Calculated properties

Y5Cu4Al [P4/mmm] | PBEsol | formation energy per atom: -0.3 eV/atom